formula  space group  system  expt.  functional  remark  result
B2AlN3  I-4m2  (100) slab, 8.2 Å slab  -  PBE+D3(BJ)  doubtful: it includes the strain energy of another functional's geometry  surface energy 2.40 J/m2
GeSi13  Cm  neutral germanium on the silicon site (site 4 of 13), 42 atoms per supercell  -  HSE06@PBE  -  calculated widest gap near the Fermi level 1.142 eV; calculated gap between filled and empty levels 1.142 eV
LaAgW2O8  C2/m  -  -  r2SCAN meta-GGA  doubtful: it includes the strain energy of another functional's geometry  formation energy -2.47 eV/atom
rock-salt BaTe  Fm-3m  -  formation enthalpy -269.6 kJ/mol  PBE+rVV10L  doubtful: it includes the strain energy of another functional's geometry  formation energy -1.80 eV/atom
InAl2GaO6  R3  -  -  r2SCAN meta-GGA  -  elastic constant C44 103.7 GPa; highest zone-centre vibration of the computed cell 713.3 cm⁻¹; energy of mixing from InAl3O6 and InGa3O6 in the R3 structure -0.408 meV/atom; Poisson's ratio (Hill average) 0.274; longitudinal speed of sound in a polycrystal 8.050 km/s; transverse speed of sound in a polycrystal 4.492 km/s
HfTiO4  I41/a  -  -  DFT (PBE)  doubtful: it includes the strain energy of another functional's geometry  energy of mixing from HfO2 and TiO2 in the P42/nmc structure -68.20 meV/atom
LaNiGa2  Cmmm  (100) slab, 10.7 Å slab  -  DFT-LDA  doubtful: it includes the strain energy of another functional's geometry  surface energy 1.47 J/m2
CuBiSCl2  Cmcm  arsenic substituting for sulfur, 1 of 6 replaced  -  PBEsol+D3(BJ)  doubtful: it includes the strain energy of another functional's geometry  substitution energy 1.73 eV
V2MoO8  Cm  -  -  DFT-LDA  -  calculated band gap 0.82 eV
GaAl3N2P2  Pm  antimony substituting for phosphorus (next to 2 Al and 2 Ga), 1 of 8 replaced  -  HSE06@PBE  -  calculated widest gap near the Fermi level 0.921 eV; calculated gap between filled and empty levels 0.921 eV
rutile SnO2  P4_2/mnm  neutral vacancy on the oxygen sublattice, 24-atom supercell at +2% (001) epitaxial strain  SnO2 (P42/mnm): band gap 3.6 eV (n-type)  HSE06@PBE  -  calculated widest gap near the Fermi level 1.741 eV; calculated gap between filled and empty levels 1.741 eV
CrMnSe2  P-3m1  (10-10) slab, 6.6 Å slab  -  DFT (PBE)  not the ground state  surface energy 0.48 J/m2